Computed values

Within B2GP-PLYP-D3(BJ)//ωB97X-D3(BJ), the electron-induced dipolar dissociation of gaseous PtI3 into I⁻ and PtI2⁺ (remark: not checked against measurements) is found to have a thermochemical threshold energy at 0 K of 7.77 eV.
Within rev-vdW-DF2, CH3CCH on the Al-terminated (110) surface of Al3Ta is found to have a shortest bond from adsorbate C to surface Al of 1.99 Å, a shortest bond from adsorbate C to surface Ta of 2.31 Å, a longest C-H bond length within the adsorbate of 1.11 Å and a longest C-C bond length within the adsorbate of 1.50 Å.
Intact adsorbed MoO2Cl2 on Ir(111)-(2×2) with 0.25 ML of O in fcc sites (surface coverage 0.98 nm⁻²) was studied in r2SCAN on r2SCAN+rVV10 geometries (remark: a bond of the surface opens), where its work function with the adsorbate equals 6.04 eV.
Within r2SCAN+rVV10, N dopant at the coincidence-site-lattice interface between Ir(111) and two stacked graphene sheets (solute density one per 0.83 nm², 13:16 coincidence cell, 13.9° rotation, graphene strained by -0.5% and -0.5%) (remark: the same calculation in r2SCAN missed its lab check; an idealized interface, with no sites tried inside the graphene) is found to have a Rice-Wang change in the work of separation per solute atom (negative if embrittling) (solute on the Ir fracture surface) of -0.18 eV and a change in the work of separation per area (solute on the Ir fracture surface) of -0.03 J/m².
Within ωB97M-V//ωB97X-D3(BJ), the gas-phase dissociative electron attachment e⁻ + SnEtCl2 → SnCl2⁻ + C2H5 (remark: not checked against measurements) is found to have a thermochemical threshold energy at 0 K of -0.73 eV.
Within RPBE//rev-vdW-DF2, AlH(N(CH3)2)2 adsorbed on Al/Sc-terminated Al3Sc(111) (remark: the same calculation in rev-vdW-DF2 missed its lab check on binding energies) is found to have a harmonic free energy of adsorption at 10 Pa (200 °C) of 0.50 eV, a harmonic free energy of adsorption at 10 Pa (300 °C) of 0.78 eV and a harmonic free energy of adsorption at 10 Pa (400 °C) of 1.07 eV.
the reaction TiCpCl3* → Ti(cyclo[CCHCHCHCH])Cl3* + H* on Al-terminated γ-TiAl(110) was studied in optB88-vdW//rev-vdW-DF2 (remark: this method puts whole depositions too far uphill), where its reaction energy (each species adsorbed separately) equals -0.73 eV.
[Al(SiH3)]⁻ → SiH3 + Al⁻ (gas phase) was studied in ωB97M-V//ωB97X-D3(BJ) (remark: not checked against measurements), where its dissociation energy at 0 K equals 2.72 eV.
Within HSE06 on r2SCAN geometries, a Ga atom (bonded to 4 O; 3.37 Å from the defect) at an O vacancy (charge +2; the missing O was bonded to 1 In, 1 Ga and 2 Zn; nearest metals In at 2.4 Å, Zn at 2.5 Å, Zn at 2.8 Å, Ga at 3.0 Å and Ga at 3.3 Å) in amorphous oxide with a metal composition of In:Ga:Zn = 1:3:2 (remark: such values missed their lab check; a learned potential made the glass) is found to have a quadrupole coupling C_Q of ⁷¹Ga of 15.3 MHz.
the reaction Ru(EtCp)(dmpd)* → Ru(CH3C(CH)CHC(CH2)CH3)(EtCp)* + H* on Ru(0001) precovered with 5.0 H per nm² (1.59 nm² cell, dmpd: 2,4-dimethylpentadienyl) was studied in RPBE//rev-vdW-DF2 (remark: the search may have missed a lower arrangement of the layer; the reactant is unbound in this method, so this means little), where its activation barrier from the adsorbed reactant equals 1.25 eV.
Within r2SCAN+rVV10, the reaction RuCp2 → C10H9Ru* + H* (by C-H scission; RuCp2 = bis(cyclopentadienyl)ruthenium) on clean Pt(111) (A = 1.07 nm² per cell) (remark: its electronic state is in doubt) is found to have a Bader charge of the reacting C atom at the transition state of -0.17 e and a Bader charge of the reacting H atom at the transition state of 0.07 e.
Within binary-encounter-Bethe (BEB) theory on Hartree-Fock orbitals with an ωB97M-V threshold, gaseous CH2FI (name: fluoroiodomethane) (remark: not checked against measurements) is found to have a total electron-impact ionization cross section at 70 eV of 8.29 Å², a total electron-impact ionization cross section at 100 eV of 7.96 Å², a total electron-impact ionization cross section at 200 eV of 6.24 Å², a total electron-impact ionization cross section at 500 eV of 3.66 Å² and a total electron-impact ionization cross section at 1000 eV of 2.22 Å².
an isolated slab with 6 metal-atom layers built from bulk P21/c HfO2 in the (010) orientation (26 Å² surface cell with 1 O chemisorbed on each side of the slab in a peroxide configuration) was studied in one-shot HSE06 on r2SCAN+rVV10 orbitals and geometries (remark: not checked against measurements; the k-mesh can miss a band edge), where its ionisation energy (mean of both faces) equals 9.02 eV, its electron affinity (mean of both faces) equals 3.31 eV and its computed band gap (counting any surface states) equals 5.70 eV.
The reaction O(surface) + F2(g) → 2 F(surface) + 1/2 O2(g) on fluorinated rutile SnO2(110) (4.7 terminal F/nm², 4.7 bridging F/nm²) after replacement of 2.3 O/nm² with 2 F each (surface area of 1.29 nm² per cell) was studied in r2SCAN+rVV10 (remark: not checked against measurements; a rebuilt layer, which a real surface needn't reach; sensitive to the slab's thickness), where its mean reaction energy (from zero up to this coverage) equals -3.37 eV.
An O atom (neighbours Ga at 1.84 Å (which has 4 O), In at 2.17 Å (5 O), In at 2.27 Å (4 O); 3.09 Å from the defect) at an O vacancy (charge +1; the missing O was bonded to 3 In and 1 Ga; nearest metals In at 2.0 Å, In at 2.3 Å, In at 2.5 Å, Ga at 2.7 Å and Zn at 3.5 Å) in amorphous InGaZnO4 with a low mass density of 4.75 g cm⁻³ was studied in HSE06 on r2SCAN geometries (remark: a learned potential made the glass; this form is never the stable one in HSE06), where its net s spin on the atom (in its PAW sphere) equals 0.010 electrons and its net p spin on the atom (in its PAW sphere) equals 0.054 electrons.
orthorhombic MgNiGe (space group Pnma) was studied in PBEsol + Boltzmann transport (remark: the same calculation in r2SCAN missed its lab check), where its phonon-limited resistivity at 373 K (along a) equals 37.0 μΩ cm, its phonon-limited resistivity at 373 K (along b) equals 16.0 μΩ cm, its phonon-limited resistivity at 373 K (along c) equals 21.3 μΩ cm and its phonon-limited resistivity at 373 K (averaged over directions) equals 21.9 μΩ cm.
Within HSE06 on r2SCAN+rVV10 geometries, anatase-phase TiO2 with 1 In substituted for Ti and 1 H inserted interstitially in a cell of 8 formula units (stress-free, lowest-energy arrangement identified) (remark: the same calculation in r2SCAN+rVV10 missed its lab check; these methods wrongly put other TiO2 phases below rutile) is found to have an energy relative to the rutile phase of -35.4 meV per formula unit.
I on Se's site in γ-InSe (space group R3m) (on the 3a site with 3 In neighbours at a mean 2.65 Å) was studied in r2SCAN+rVV10 with HSE06 band edges (remark: this method missed its lab check), where its highest stable charge equals 1 e and its lowest stable charge equals 0.00 e.
Within r2SCAN+rVV10, Pbcn-phase Hf0.5Zr0.5O2 with Lu and Ta substituting 6.25% and 6.25% of the cations, respectively (fully relaxed Hf14Zr14Lu2Ta2O64 supercell, one special quasi-random structure) is found to have an effective coordination number of Ta of 5.7, a mean bond length of Ta of 1.986 Å, an effective coordination number of O of 2.9 and a mean bond length of O of 2.083 Å.
Within LAK on r2SCAN geometries, a Zn atom (bonded to 4 O; 3.91 Å from the defect) at interstitial H (charge -1; as a hydroxyl; nearest metals Ga at 2.4 Å, Zn at 2.6 Å, Zn at 2.8 Å, In at 2.9 Å and Ga at 3.0 Å) in amorphous oxide with a metal composition of In:Ga:Zn = 4:2:3 (remark: such values missed their lab check; a learned potential made the glass; metals trap two of the electrons, and in HSE06 such forms are almost never as stable as charge +1) is found to have a quadrupole coupling C_Q of ⁶⁷Zn of -13.8 MHz.
Within r2SCAN+rVV10//rev-vdW-DF2, the CH3N(CH3)CH2CH–NiSi(010) adsorption system (nickel/silicon surface termination, Miller indices in the b < a < c setting) (remark: the same calculation in rev-vdW-DF2 missed its lab check) is found to have a formation energy (against CH4(g), NH3(g) and H2(g)) of 2.63 eV.
rs-AlN with 8.33 cation% Zn and 8.33 cation% Ti (fully relaxed Al40Zn4Ti4N48 supercell, one special quasi-random structure) was studied in HSE06 on r2SCAN+rVV10 geometries (remark: this method missed its lab check), where its computed band gap (counting any defect levels) equals 2.45 eV.
the gas-phase ion-pair formation e⁻ + SnMe3(NHtBu) → SnMe2(NHtBu)⁺ + CH3⁻ + e⁻ was studied in PBE0-D3(BJ)//ωB97X-D3(BJ) (remark: not checked against measurements), where its thermochemical threshold energy at 0 K equals 8.75 eV.
Re solute at the Σ9(221)[1-10] STGB in bcc Mo (substituted for the most compressed Mo atom, one solute atom per 0.89 nm² of grain boundary) was studied in DFT (r2SCAN) (remark: this method missed its lab check), where its segregation energy from a substitutional site in bulk Mo (negative if bound) equals -0.51 eV.
Within ωB97M-V//ωB97X-D3(BJ), the reaction SOCl2⁺(g) → SCl2(g) + O⁺(g) (remark: not checked against measurements) is found to have a dissociation energy at 0 K of 7.38 eV.
Within rev-vdW-DF2, the reaction AlClF* → AlF* + Cl* on Al-terminated RuAl(100) (remark: this method puts whole depositions too far uphill) is found to have a reaction energy (each species adsorbed separately) of 0.24 eV.
the gas-phase dissociative ionization e⁻ + AlCl(OtBu) → AlCl + OtBu⁺ (rearranged) + 2 e⁻ was studied in CCSD(T)//ωB97X-D3(BJ) (remark: not checked against measurements), where its thermochemical threshold energy at 0 K equals 8.89 eV.
Within DFT (PBEsol), YAuIn (space group P-62m) (r2SCAN structure) is found to have a product ρλ of resistivity and mean free path (constant mean free path, along a) of 62.6 ×10⁻¹⁶ Ω m², a product ρλ of resistivity and mean free path (constant mean free path, along c) of 10.8 ×10⁻¹⁶ Ω m² and a product ρλ of resistivity and mean free path (constant mean free path, from the conductivity's mean over directions) of 24.0 ×10⁻¹⁶ Ω m².
An In atom (neighbours O at 2.16, 2.16, 2.16, 2.18, 2.25 and 2.38 Å; nearest metal Zn at 3.08 Å; 6.13 Å from the defect) at an O vacancy (charge +1; the missing O was bonded to 1 In, 1 Ga and 1 Zn; nearest metals Ga at 1.9 Å, Zn at 2.0 Å, In at 2.6 Å, In at 3.1 Å and Ga at 3.4 Å) in amorphous oxide with a metal composition of In:Ga:Zn = 1:2:1 was studied in HSE06 on r2SCAN geometries (remark: not checked against measurements; a learned potential made the glass; this method's Ga and In couplings were 30 to 70% too small in two measured radicals; the isotropic part lacks core polarization; this form is never the stable one in HSE06), where its isotropic ¹¹⁵In hyperfine coupling equals 64.6 MHz, its principal ¹¹⁵In hyperfine value (smallest in size) equals 62.2 MHz, its principal ¹¹⁵In hyperfine value (middle in size) equals 62.4 MHz and its principal ¹¹⁵In hyperfine value (largest in size) equals 69.3 MHz.
Gd-doped tetragonal (P42/nmc) Hf0.5Zr0.5O2 with Gd on 12.5% of cation sites and compensating vacancies on 3.12% of O sites (ε_xx = ε_yy = -2% referred to the polar phase's (111) plane, this phase's own lowest-energy orientation, one SQS realization, Hf14Zr14Gd4O62) was studied in DFT (PBEsol) (remark: the same calculation in r2SCAN+rVV10 missed its lab check; the tetragonal cell is distorted, and is tetragonal only on average; nearer to cubic than to tetragonal), where its mean static permittivity (at fixed strain) equals 29.5, its static permittivity normal to the film (at fixed strain, with its fourfold axis at about 55° to the film's normal) equals 32.4, its lowest principal static permittivity (at fixed strain) equals 26.4, its middle principal static permittivity (at fixed strain) equals 28.9 and its highest principal static permittivity (at fixed strain) equals 33.2.
Within PBE0-D3(BJ) on r2SCAN+rVV10 geometries, the reaction Ta-O + H2 → Ta-H + H-O of one molecule with one Ta-O bond in Ta2O5 with an amorphous structure (for cleavage of one 1.92 Å bond selected for a low transition-state energy, where the attacked Ta has 5 O neighbors and the departing O has 2 Ta neighbors, with an Ta–O–Ta angle of 132°) (remark: a learned potential made the glass; reducing the cations instead may be far more favourable; the attacked bond doesn't fully break) is found to have a computed gap of the cell at Γ (at the transition state) of 4.82 eV and a computed gap of the cell at Γ (in the product) of 4.25 eV.
β-Ga2O3:Ta (C2/m, [Ta] = 6.3×10²⁰ cm⁻³, on 1.67% of Ga sites) (uncharged dopants in a regular array, each next to 6 oxygen atoms, r2SCAN lattice as before doping, SOC ignored) was studied in LAK on r2SCAN geometries (remark: not checked against measurements), where its share of the conduction band edge on Ta equals 21 % and its spin splitting of the conduction band edge (minority minus majority) equals 0.098 eV.